InFeO3 [R-3c] by DFT (PBEsol) -> net magnetization 0.49 μB per atom